optPBE-vdW predicts that MnFe2Rh (space group I4/mmm) has a net moment of 0.69 μB per atom.
HSE predicts that MnIn (space group P6/mmm) (+2% uniaxial strain along [11-20]) has a net moment of 2.02 μB per atom.
revTPSS predicts that WFe$_3$ (space group Pm$\bar{3}$m, cubic) has a net moment of 0.59 μB per atom.
r²SCAN gives SrRuO$_4$F (space group C2/m, monoclinic) a net moment of 0.14 μB per atom.
BLYP predicts that VCrRu$_2$ (space group P4/mmm, tetragonal) has a net moment of 0.70 μB per atom.
GGA-PBEsol predicts that FeNiSb (space group P$\bar{6}$2m, hexagonal) (remark: not the ground state) has a net moment of 0.70 μB per atom. In experiments on FeNiSb (C1_b half-Heusler, F-43m), the saturation moment per atom is 0.787 μB.
TM predicts that Fe5Al4Si (space group P4/mmm) (-3% biaxial strain in the (110) plane) has a net moment of 0.24 μB per atom.
r²SCAN predicts that Hf$_2$ZrTa$_3$Fe$_6$ (space group Cmmm, orthorhombic) has a net moment of 0.30 μB per atom.
r²SCAN gives MnFeZn$_4$ (space group P4/mmm, tetragonal) (+1.6% [100] uniaxial strain) a net moment of 1.08 μB per atom.
GGA-PBEsol gives Mn2OSe (space group Fdd2) (remark: doubtful: it relaxed to a cell whose proportions differ from the given one's by over 8%) a net moment of 0.00 μB per atom.
HSEsol gives PtNi$_5$ (space group P$\bar{6}$m2, hexagonal) (-0.75% (0001) biaxial strain) a net moment of 0.78 μB per atom.
GGA-PBEsol gives V$_3$Co$_4$Zn (space group R$\bar{3}$m, rhombohedral) (at the lattice parameters of Ti$_3$Co$_4$Zn) a net moment of 0.62 μB per atom.
HSE predicts that Mn$_2$InSbO$_6$ (space group R3, rhombohedral) (remark: not the ground state) has a net moment of 1.00 μB per atom.
GGA-PBEsol predicts that WTi$_2$S$_5$Te (space group P3m1, trigonal) has a net moment of 0.00 μB per atom.
r²SCAN predicts that Cu3Au-type MnNi$_3$ (+1% [001] uniaxial strain) has a net moment of 1.39 μB per atom. In the lab, unstrained MnNi3 (Cu3Au(L1_2) type, ordered, Pm-3m) shows a saturation moment per atom of 1.1 μB (extrapolated to 0 K, highest reported value).
HSE gives MnGe4S2Se3 (space group R3m) (remark: not the ground state) a net moment of 0.50 μB per atom.